Computed values

- Ag2Cd [P-62m, No. 189], spin-paired calculation: r2SCAN mass density 9.91 g/cm³, cohesive energy 2.30 eV/atom, density of states at the Fermi level 0.29 per eV per atom